We ran r2SCAN on IrPS (space group Pmn21) and found that its formation energy is -0.84 eV per atom. We ran HSEsol on the yttrium tantalum arsenide YTaAs (space group I4/mmm) (+1.5% (001) biaxial strain) and found that its volume is 20.2 Å³ per atom. We ran HSE06 on BaAl2Si2 (space group I4/mmm) (remark: doubtful: it includes the strain energy of another functional's geometry) and found that its formation energy is -0.31 eV per atom. We ran AM05 on the copper zinc bromide Cu2ZnBr4 (space group P-42m) and found that its volume is 25.6 Å³ per atom. We ran r2SCAN on Sb2O5 (space group Fdd2) (+1% biaxial strain in the (001) plane) (remark: doubtful: two programs disagree under PBEsol) and found that its lattice constant c is 4.825 Å and its strain normal to the (001) plane is -1.688 %. In experiments on SnSe2 (phase not stated), the smallest direct gap is 1.97 eV (single crystal, 77 K, allowed direct transitions, n-type, optical absorption). We ran vdW-DF2 on the tin selenide SnSe2 (space group I-42d) (ε_[110] = -1.5%, uniaxial) (remark: doubtful: it relaxed to a cell whose proportions differ from the given one's by over 8%) and found that its calculated smallest direct gap is 0.546 eV. We ran PBEsol on In3PS3 (space group Cm) and found that its lowest optical phonon at the zone centre (negative if imaginary) is 34.60 cm⁻¹. We ran r2SCAN+rVV10 on AlGa3N2Sb2 (space group R3m) and found that its volume is 18.9 Å³ per atom.